Computed values

BEEF-vdW predicts that Cr3Ni3C2N2 [Cm] (remark: doubtful: the cell and its end members may not have kept one structure) has a formation energy referenced to the Cmcm phases of Cr3CN and Ni3CN of -45.11 meV atom⁻¹.